formula, symmetry, case, functional, remark, result
zinc-blende GaAs, F-43m, "Ta interstitial, charge +2, spin 3/2, about Td symmetry, nucleus: Ga with 4 As at 2.37 to 2.54 Å and 1 Ta at 2.68 Å, 2.68 Å from the atom with the most spin, mean of 4 alike", HSE06, the isotropic part lacks core polarization, isotropic ⁶⁹Ga hyperfine coupling a -26.6 MHz; axial ⁶⁹Ga hyperfine coupling b (A∥ = a + 2b) 2.88 MHz
As2Se3, C2/m, "Sr on As's site, on the 4i site with 3 Se neighbours at a mean 2.47 Å", r²SCAN+rVV10 with HSE06 band edges + a hydrogenic model with r²SCAN's band mass, this method missed its lab check, transition level above valence band (0/-1) 0.00 eV; transition level below conduction band (0/-1) 1.06 eV
vapor-phase oxidative addition (OA) step RuH2(PF3)3 + Si2H6 → RuH2(SiH3)2(PF3)3, -, -, PBE0-D3(BJ)//ωB97X-D3(BJ), the same calculation in ωB97M-V missed its lab check on activation energies, "activation enthalpy at 298 K (from separated reactants, singlet path) -25.3 kJ/mol"
gaseous Si(NMe2)(OH), -, name: (dimethylamido)(hydroxo)silicon, binary-encounter-Bethe (BEB) theory on G0W0 levels//ωB97X-D3(BJ), not checked against measurements, total electron-impact ionization cross section at 10 eV 0.327 Å²; total electron-impact ionization cross section at 12 eV 1.02 Å²; total electron-impact ionization cross section at 15 eV 2.35 Å²; total electron-impact ionization cross section at 20 eV 5.33 Å²; total electron-impact ionization cross section at 30 eV 9.63 Å²; total electron-impact ionization cross section at 50 eV 13.1 Å²
α-Al2O3, R-3c, "C on O's site next to Y on Al's site, charge +3, C1 symmetry, local vibrational mode: the highest of 2, mainly a stretch of O-C", r²SCAN, -, share of the mode's kinetic energy (on the defect's C) 0.68; share of the mode's kinetic energy (on an O 1.41 Å from the defect's C) 0.25; share of the mode's kinetic energy (on an O 1.44 Å from the defect's C) 0.03; angle of the motion from the c axis (for the defect's C) 34 degrees
an O vacancy with added H and F near the interface of SiO2 on the polar faces of 4H-SiC, -, "0.9 Å into the amorphous SiO2 from interface 1, the Si face, (0001), of 4H-SiC against SiO2", HISS, one site in one model; not checked against measurements, binding energy (positive if bound) relative to a free H atom and a free F atom (charge +2 before and after) 8.82 eV; binding energy (positive if bound) relative to a free H atom and a free F atom (charge +1 before and after) 7.43 eV; binding energy (positive if bound) relative to a free H atom and a free F atom (Fermi level at the VBM of 4H-SiC) 8.82 eV
a-In-Ga-O (cation ratio In:Ga = 2:1), -, "O atom (bonded to 3 In; 3.73 Å from the defect) at interstitial H (charge +1; as a hydroxyl; nearest metals In at 2.3 Å, In at 2.5 Å, In at 2.8 Å, In at 2.8 Å and In at 2.8 Å)", r²SCAN, "such values missed their lab check; a learned potential made the glass; the sign means little, as η is near 1", quadrupole coupling C_Q of ¹⁷O 4.46 MHz; field-gradient asymmetry η 0.97
GeO2 in non-crystalline form, -, "one triplet O2 molecule, at rest in the lowest-energy site of one cell, centered 2.76 Å from the nearest atom of the pristine glass, shortest O–O contact 2.87 Å", r²SCAN+rVV10, a learned potential made the glass; the search can miss sites where the gas takes an electron or reacts, Bader charge of the molecule -0.01 e; share of the free molecule's spin that stays on it 0.99; bond length in the molecule 1.223 Å; largest displacement of an atom of the glass 0.14 Å; strain energy of the glass 0.01 eV
diamond cubic Si, Fd-3m, "substitutional Zn impurity adjacent to a Cr interstitial, charge -1, spin 5/2, about C3v symmetry, nucleus: Si with 4 Si at 2.32 to 2.36 Å, 4.83 Å from the atom with the most spin, mean of 3 alike", DD-PBE0 on HSE06 geometries, the isotropic part lacks core polarization, isotropic ²⁹Si hyperfine coupling a -9.31 MHz; axial ²⁹Si hyperfine coupling b (A∥ = a + 2b) -0.52 MHz
amorphous HfO2 with a surface OH density of 6.7 nm⁻², -, "those unreacted O-H bonds that were held in place (3 per cell) around the step O-H* + MoO2Cl2 → O-MoO2Cl* + HCl, 1.2 nm² surface cell", finite-field PBEsol, "not checked against measurements; one small patch, and a learned potential made the glass; the product may have lower forms; each bond is taken as a local mode", "summed infrared intensity of their stretches (after the step, field normal to the surface) 354 km/mol"
LiNbO3-type LiTaO3, -, Se atom occupying an O lattice site, r²SCAN with HSE06 band edges, such peaks were too low in GaN, emission peak if radiative (hole capture at charge 0) 1.72 eV
4H-SiC, -, "Ir atom occupying a Si lattice site, 4H polytype, charge 0, spin 1/2, on the hexagonal site of Si, about Cs symmetry, nucleus: Si with 4 C at 1.86 to 1.88 Å, 3.11 Å from the atom with the most spin, mean of 2 alike", r²SCAN on HSE06 geometries, the isotropic part lacks core polarization, isotropic ²⁹Si hyperfine coupling a -24.8 MHz; axial ²⁹Si hyperfine coupling b (A∥ = a + 2b) -1.58 MHz
epitaxial Al0.25Ga0.75N on GaN(0001) with no misfit strain relaxation, -, N atom (bonded to 1 Al at 1.90 Å and 3 Ga at 1.94 to 1.98 Å; 3.2 Å from the defect's centre; 6.0 Å into the Al0.25Ga0.75N from the interface at the Ga face (0001) of GaN) at an N vacancy (charge +1; 6.1 Å into the Al0.25Ga0.75N from the interface at the Ga face (0001) of GaN) in a stack, r²SCAN ΔSCF on HSE06 geometries, atoms' shifts narrowly missed their lab check; one small model of the interface; the alloy is an ordered stand-in, core-level N 1s binding-energy shift (relative to the same atom without the defect) 0.39 eV
wurtzite GaN, P63mc, "Mn atom occupying a Ga lattice site adjacent to a Li interstitial, Q = +1, S = 2, ~C1", r²SCAN on HSE06 geometries, -, net spin on all the Ga atoms 0.12 electrons; net spin on all the Li atoms 0.03 electrons; net spin on all the Mn atoms 3.70 electrons; net spin on all the N atoms 0.15 electrons
monoclinic ZrO2, -, "Sr atom occupying a Zr lattice site, charge -1, spin 1/2, about C1 symmetry, nucleus: Zr with 7 O at 2.03 to 2.32 Å, 3.92 Å from the atom with the most spin", HSE06, "this charge is never the stable one; the sign means little, as η is near 1", quadrupole coupling eQVzz/h of ⁹¹Zr -21.4 MHz; field-gradient asymmetry η 0.93
reaction ZrF4(g) → ZrF4(s), -, -, r²SCAN+rVV10//rev-vdW-DF2, "this method missed its lab check, putting depositions too far uphill", electronic reaction energy -2.63 eV; reaction free energy with each gas at 1 bar (200 °C) -1.52 eV; reaction free energy with each gas at 1 bar (300 °C) -1.31 eV; reaction free energy with each gas at 1 bar (400 °C) -1.09 eV
reaction TiCpCl3* + H* → TiCl3* + CpH* on Al-terminated γ-TiAl(110) precovered with 6.6 H per nm², -, supercell area of 1.37 nm², rev-vdW-DF2, this method missed its lab check on clean surfaces' barriers; the layer rearranges into a lower form than its reference; the clean surface's value is doubtful; it binds differently on the clean surface, "energy of the transition state less that on the clean surface, both relative to the gas 0.01 eV"
aqueous-phase hydrolysis of the Si-O linkage by water in the Si(OH)2F-OSiH3 cluster representing SiO2, -, associative reaction in pure water with 6 more waters included explicitly, LC-ωPBE-D3(BJ)/SMD//B3LYP-D4, this method missed its lab check, "Gibbs energy barrier at 25 °C (largest rise from the reactants or any minimum reached first) 48.3 kJ/mol; log10 of the Eyring rate per bond in s⁻¹ (25 °C, in pure water) 4.3"
NH3-promoted aqueous hydrolysis of the Si–H bond in a Si(SiH3)2(OH)-H cluster representing silicon, -, "associative pathway, 3 additional explicit waters, etchant concentration 1 mol/L", ωB97M-V/SMD//B3LYP-D4, this method missed its lab check, "Gibbs energy of the reactant complex relative to the separated reactants (25 °C) 19.6 kJ/mol; Gibbs energy of the first transition state relative to the separated reactants (Si-O forms and H transfer, 25 °C) 46.9 kJ/mol; Gibbs energy of the first intermediate relative to the separated reactants (adduct, 25 °C) 42.8 kJ/mol; Gibbs energy of the second intermediate relative to the separated reactants (with the bond broken and a new group on the center, 25 °C) 64.0 kJ/mol; Gibbs energy of the product complex relative to the separated reactants (25 °C) -49.2 kJ/mol"
transition state for gas-phase oxidative addition of HBr to Co(CO)2(NO) to give CoHBr(CO)2(NO), -, singlet-state reaction, ωB97X-D3(BJ), spin-contaminated, Br-H distance (breaking bond) 1.85 Å; Br-H Mayer bond order (breaking bond) 0.31; Co-Br distance (forming bond) 2.41 Å; Co-Br Mayer bond order (forming bond) 0.70; Co-H distance (forming bond) 1.50 Å; Co-H Mayer bond order (forming bond) 0.56
Co, Fm-3m, "bound vacancy–sulfur pair, ferromagnetic phase, 12 Co in the first coordination shell of S", PBEsol on rescaled RPBE geometries, "not checked against measurements; it has a very soft mode at the vacancy, so its vibrations are rough", "binding energy of interstitial S to the vacancy (positive if they attract, with zero-point energy from RPBE) 3.36 eV"
MgO, Fm-3m, "Ga on Mg's site next to Sc on Mg's site, charge +1, spin 1/2, about C2v symmetry, nucleus: Ga with 4 O at 2.02 to 2.17 Å, part of the defect and with the most spin", HSE06, this charge is never the stable one, quadrupole coupling eQVzz/h of ⁶⁹Ga -9.12 MHz; field-gradient asymmetry η 0.51; net spin on the atom (in its Voronoi cell) 0.408 electrons; net s spin on the atom (in its PAW sphere) 0.366 electrons; net p spin on the atom (in its PAW sphere) 0.039 electrons; net d spin on the atom (in its PAW sphere) -0.003 electrons
CoSi2, Fm-3m, "Pd diffusion by exchange with a vacancy, starting from an Pd_Si–V_Si pair, whose minimum-energy arrangement puts Pd on the Co sublattice", optB86b-vdW on r²SCAN geometries, the same calculation in r2SCAN missed its lab check; a structure wasn't relaxed in its final electronic state; an upper bound, activation energy of diffusion at a fixed vacancy concentration 0.88 eV
zinc-blende Si0.5Ge0.5, -, "Hg atom occupying a Si lattice site, an ordered alloy, charge -1, spin 1/2, about Cs symmetry, nucleus: Si with 4 Ge at 2.38 to 2.41 Å, 6.2 Å from the atom with the most spin", r²SCAN on HSE06 geometries, sensitive to the k-mesh; the isotropic part lacks core polarization, isotropic ²⁹Si hyperfine coupling a -12.6 MHz; axial ²⁹Si hyperfine coupling b (A∥ = a + 2b) -3.15 MHz